First-principles data

DD-PBE0 on HSE06 geometries gives a nitrogen–nitrogen defect pair (NO–NO) in argutite (GeO$_{2}$) (charge +1, spin 1/2, about C1 symmetry, nucleus: Ge with 4 O at 1.78 to 1.91 Å and 2 N at 1.92 Å, 1.92 Å from the atom with the most spin) (remark: this charge is never the stable one) a C$_{Q}$(⁷³Ge) of -28.6 MHz and a Voronoi spin population of the atom of 0.002 electrons.
r2SCAN on HSE06 geometries predicts that Ge on Si's site next to O on C's site in 4H-SiC in P63mc (4H polytype, charge +1, spin 1/2, on the hexagonal site of C and the quasi-cubic site of Si, about Cs symmetry, nucleus: Ge with 3 C at 1.93 Å, part of the defect and with the most spin) has a C$_{Q}$(⁷³Ge) of -27.1 MHz and a Voronoi spin population of the atom of 0.432 electrons.